## tetragonal Mn2Cu5GaAs2 (space group I4/mmm, #139)
r²SCAN+rVV10 results
theoretical density: 7.93 g/cm^3
energy above the convex hull of competing phases: 37 meV atom⁻¹
cohesive energy of the solid: 3.87 eV/atom
N(EF): 0.18 per eV per atom